At the TASK level, Cs3At2IBr3Cl3 (Cm, monoclinic) (using the Fr3At2IBr3Cl3 cell parameters) shows a calculated smallest direct gap of 2.728 eV.

According to EDIP (force field), silicon carbide (SiC) (P42/mnm, tetragonal) ((001) in-plane biaxial strain of +0.8%) has an energy relative to the unstrained cell of 1.651 meV/atom and a mean in-plane stress, positive in tension of 2.953 GPa.

At the mBEEF level, CaCuAl (P-6m2) shows a formation energy of -0.19 eV per atom.

According to DFT-PBEsol, Ta5NbRh2 (P-4m2) has a volume of 16.7 Å³ per atom.